{"formula": "Ru2NiAl", "sg": "Fm-3m", "xc": "r2SCAN meta-GGA", "density of states within about 0.2 eV of the Fermi level [states/eV per atom]": 1.093, "mean Fermi velocity [10⁵ m/s]": 2.809}